Formula	Space group	Case	Functional	Remark	Result
Ag_6 cluster on Mo(110) with a 1/2 ML (2×1) O overlayer in threefold hollows	-	lowest-energy 2D structure, lying flat	r2SCAN+rVV10	the flat form isn't level	shortest Ag-Ag distance in the cluster 2.73 angstrom; d_min(O_surf) 2.41 angstrom; net Bader charge of the cluster -0.07 e; net spin magnetisation of the cluster by Hirshfeld partitioning 0.0 μB; E_adh (vs. isolated cluster at its as-adsorbed geometry, positive if bound) 7.79 eV
rutile GeO2 (P42/mnm) with Zr/(Zr+Ge) = 4.17% (1.5×10²¹ cm⁻³)	-	periodic neutral impurities, r2SCAN lattice of the undoped host, spin-orbit coupling neglected	LAK on r2SCAN geometries	not checked against measurements	free carriers per dopant in the host bands 0.00
OH⁻ attack on Si(SiH3)3-H (a cluster representing silicon) with Si–H cleavage in water	-	associative pathway, 2 additional explicit waters, etchant concentration 1 mol/L	PBE0-D3(BJ)/SMD//B3LYP-D4	this method missed its lab check; in ωB97M-V/SMD it lies below a neighboring minimum, so is no barrier from that side	G_rel of the 3rd TS (H transfer, T = 25 °C, zero at separated reactants) 43.2 kJ mol⁻¹
quartz-type GeO2	-	substitutional fluorine impurity at the oxygen site adjacent to a substitutional aluminum impurity at the germanium site, charge-state-specific ground-state geometry	HSEsol	the supercell may bias an open shell's anisotropy; not checked against measurements	linear strain dependence of the formation energy under in-plane biaxial tension on (001), defect charge +1, Fermi level pinned at the valence band edge 7 meV/%; lowest slope of formation energy vs. tensile strain among defect orientations, uniaxial stress along [100], charge +1, Fermi level at the valence band maximum -2 meV/%; max. dE_f/dε over orientations (uniaxial stress ∥ [100], tensile ε > 0, q = +1, E_F = E_VBM) 7 meV/%
4H-SiC	-	oxygen interstitial defect adjacent to antisite silicon on the carbon sublattice, 4H polytype, charge -1, spin 1/2, on the hexagonal site of C, about Cs symmetry, nucleus: Si with 1 O at 1.82 Å, 3 C at 1.89 to 1.90 Å and 1 Si at 2.24 Å, 2.24 Å from the atom with the most spin	DD-PBE0 on HSE06 geometries	this charge is never the stable one; the isotropic part lacks core polarization	A_iso(²⁹Si) -60.8 MHz; anisotropic HF interaction constant b for ²⁹Si (defined by A∥ = a + 2b) -21.3 MHz
the aqueous oxidation of the Si-H bond of Si(OH)3-H by H2O2 with F⁻	-	3 further explicit waters, etchant at 1 mol/L, its parts already together, multistep oxidation	ωB97M-V/SMD//B3LYP-D4	this method missed its lab check; the change with temperature is unreliable; probably too high, as this functional overestimates saddles with a long O-O bond	Gibbs free energy of activation ΔG‡ at 80 °C for the greatest climb from the reactants or any previously reached minimum 113.1 kJ mol⁻¹; log10(k_Eyring/s⁻¹) per bond at 80 °C with 1 mol/L pre-associated etchant -3.9
a regular Si-Si bond with added 2 Cl near the interface of SiO2 on Si(001) (model 2)	-	1.9 Å into the Si from interface 1	r²SCAN	one site in one model; the defect moves or rebonds away from this site; its rebonding leaves an atom further out short of a bond; not checked against measurements	binding energy against dissociation into 2 free Cl atoms (positive = bound), with charge +2 conserved 5.08 eV; binding energy against dissociation into 2 free Cl atoms (positive = bound), with charge +1 conserved 5.29 eV
baddeleyite-type HfO2	-	fluorine interstitial defect adjacent to a substitutional niobium impurity at the hafnium site, charge-state-specific ground-state geometry	HSE	not checked against measurements	ΔE_f (q = 0) at a hydrostatic volume change ΔV/V_0 = -1.5% -10 meV; ΔE_f (q = 0) at a hydrostatic volume change ΔV/V_0 = +1.5% 16 meV; formation energy at -2% (001) biaxial strain relative to the unstrained crystal, q = 0 -180 meV; formation energy at +2% (001) biaxial strain relative to the unstrained crystal, q = 0 96 meV; ΔE^f (q = 0, σ ∥ [100], ε = -1%) -47 meV; ΔE^f (q = 0, σ ∥ [100], ε = +1%) 33 meV
reaction Ir(MeCp)(chd)(g) + 6 HCOOH(g) → Ir(s) + C6H6(g) + 12 CO(g) + 21/2 H2(g)	-	chd: 1,3-cyclohexadiene	ωB97M-V with measured sublimation enthalpies	this method missed its lab check	heat of reaction at 298 K (ΔH) 8.97 eV
surface reaction SiH3Cl* → SiH2Cl* + H* on CoSi (100), Co/Si-terminated, carrying 1.9 Cp per nm² beforehand	-	slab cell with a surface area of 1.56 nm²	optB88-vdW//rev-vdW-DF2	not checked against measurements; it may split as it lands	reaction energy relative to isolated adsorbed species, without coadsorbate interactions -0.02 eV
bare GaAs(110)	-	surface As atom (bonded to 2 Ga, and to O of the adsorbate; 1.3 Å above the adsorbate-free surface's top heavy atom) beside intact adsorbed O3, coverage 0.74 per nm²	r2SCAN on r2SCAN+rVV10 geometries	at best metastable, as a reacted form is lower; a bond of the surface opens	net Bader charge of the arsenic atom in the ground state 0.16 e; Q_Bader of As (final state, incl. core-hole charge) 0.11 e
gaseous NEt3	-	name: triethylamine	binary-encounter-Bethe (BEB) theory on G0W0 levels//ωB97X-D3(BJ)	this method missed its lab check	peak total electron-impact ionisation cross-section 20.5 Å²
Mg substitution for Co at the Σ11 (113)[1-10] symmetric tilt GB in fluorite CoSi2	-	on the most open Co site of the GB, 1 solute/0.94 nm²	r²SCAN	not checked against measurements	segregation energy from its most stable form, off the lattice sites beside an empty Co site, in bulk CoSi2 (negative if bound) -1.57 eV
bare TiO2 anatase (101) surface	-	C atom (in C4F6; bonded to 2 F and 2 C; one of 2 alike) of reacted hexafluorobutadiene (rearranged), θ = 0.86 nm⁻²	PBEsol ΔSCF on r2SCAN+rVV10 geometries	its lab check passed, but had no case like this; other products may be lower	C 1s binding energy (referenced to the vacuum level of the adsorbate-free surface, calibrated to one measured line) 296.17 eV
Nb	No. 229	migration of the chlorine interstitial	PBEsol on rescaled r2SCAN geometries	not checked against measurements	migration energy for three-dimensional diffusion excluding zero-point energy 1.09 eV; migration energy E_m for three-dimensional diffusion including r2SCAN ZPE 1.07 eV
a free-standing (100) film of 8 cation layers cut from tetragonal (P42/nmc) Hf0.5Zr0.5O2	-	indexed on a 3.6 × 3.6 × 5.2 Å cell, Hf and Zr in alternate planes, with 5 H2O taken up on each face per 37 Å² cell	one-shot HSE06 on r2SCAN+rVV10 orbitals and geometries	not checked against measurements; it may have no barrier to the lower form; some molecules are loosely bound and turn easily; sensitive to the arrangement of H; only metastable; the k-mesh can miss a band edge	electron affinity E_vac − E_C (bulk E_C, avg. of both faces) 0.70 eV
indium zinc oxide (amorphous, 1 In per 3 Zn)	-	O atom (bonded to 3 In and 1 Zn; 3.52 Å from the defect) at interstitial H (charge +1; as a hydroxyl; nearest metals Zn at 2.3 Å, Zn at 2.5 Å, In at 2.6 Å, In at 2.9 Å and Zn at 2.9 Å)	r²SCAN	such values missed their lab check; a learned potential made the glass; includes a lasting rearrangement of the glass	¹⁷O QCC (C_Q) 2.30 MHz; quadrupolar asymmetry parameter η_Q 0.68
F-covered amorphous Al2O3 (7.2 F atoms/nm²)	-	ligand transfer F* + SiHCl(CH3)2 → Cl* + SiHF(CH3)2, which hands Cl to a top Al atom (originally bonded to 2 O and 2 F), 1.11 nm² slab cell	rev-vdW-DF2//r2SCAN+rVV10	not checked against measurements; one patch of a glass that a learned potential made; the surface is metastable, as it has a lower form	lowest bound-state energy found, referenced to the separated reactants -1.12 eV; energy of the separated products relative to the most strongly bound state found 1.01 eV
Ga1 N1	-	substitutional sulfur impurity at the nitrogen site adjacent to a substitutional beryllium impurity at the gallium site, net charge 0 e	r²SCAN	such values missed their lab check, which had only other elements	ΔE_B(Ga 2p) relative to the perfect crystal (initial state, mean of 2 atoms 2.8 Å from the defect centre) 0.41 eV; Ga 2p binding energy shift relative to defect-free bulk in the initial-state approximation (single atom 2.9 Å from the defect centre) 0.38 eV; ΔE_B(Ga 2p) relative to the perfect crystal (initial state, mean of 4 atoms 3.2 Å from the defect centre) -0.06 eV; ΔE_B(Ga 2p) relative to the perfect crystal (initial state, mean of 2 atoms 3.6 Å from the defect centre) -0.15 eV; ΔE_B(Ga 2p) relative to the perfect crystal (initial state, mean of 2 atoms 3.8 Å from the defect centre) -0.16 eV
initially bare Rh(111), after adsorbing 8.0 I per nm²	-	reaction I(g) → I(surface), 0.75 nm² cell	rev-vdW-DF2//r2SCAN+rVV10	r2SCAN+rVV10 missed its lab check; r2SCAN+rVV10's magnetism here may be an artefact	coverage-averaged reaction energy, 0 → this coverage -2.56 eV
Al2O3 on InGaZn4O7 (both amorphous)	-	Zn atom (bonded to 3 O at 1.97 to 2.11 Å and 1 N at 2.05 Å; bonded to the added N; 0.4 Å into the amorphous InGaZn4O7 from the interface) at an O vacancy with 2 N in place of 2 O beside it (charge +3; spin moment 1 μB; 0.8 Å into the amorphous Al2O3 from the interface) in a stack	PBEsol ΔSCF on HSE06 geometries	atoms' shifts narrowly missed their lab check; one small model of the interface; includes a wider rearrangement of the stack; atoms move off their sites	initial-state contribution to the Zn 2p core-level shift relative to the mean line position inside defect-free amorphous InGaZn4O7 1.12 eV; final-state contribution to the Zn 2p core-level shift relative to the mean line inside defect-free amorphous InGaZn4O7 -0.15 eV
the aqueous cleavage of the Si-N bond of Si(NH2)3-NHSiH3 (a cluster model of silicon nitride) by HF with H3PO4	-	3 further explicit waters, etchant at 1 mol/L, its parts already together, associative path	r2SCAN-D4/SMD//B3LYP-D4	this method missed its lab check; the change with temperature is unreliable; probably overstates the barrier, as another protonated group would leave first; a deeper minimum may come first, from which it would be higher; ωB97M-V's Si-N barriers are far below those from measured etch rates	log10(k_Eyring/s⁻¹) per bond at 80 °C with 1 mol/L pre-associated etchant 6.4; log10(k_Eyring/s⁻¹) per bond at 160 °C with 1 mol/L pre-associated etchant 7.6
gas-phase electron-impact dissociative ionization WF5(SH) + e⁻ → SH⁺ + WF5 + 2e⁻	-	-	CCSD(T)//ωB97X-D3(BJ)	not checked against measurements; some of this molecule's thresholds have a large triples correction	0 K thermochemical threshold energy 12.67 eV
non-crystalline Ga2O3	-	O atom (bonded to 3 Ga; 3.88 Å from the defect) at an O vacancy with one H 2.1 Å away (charge -1; as H on metal; the missing O was bonded to 3 Ga; the metals nearest to the vacant site are Ga at 1.4 Å, Ga at 1.6 Å, Ga at 2.2 Å, Ga at 3.2 Å and Ga at 3.6 Å)	LAK on r2SCAN geometries	such values missed their lab check; a learned potential made the glass; metals trap two of the electrons	¹⁷O QCC (C_Q) 5.96 MHz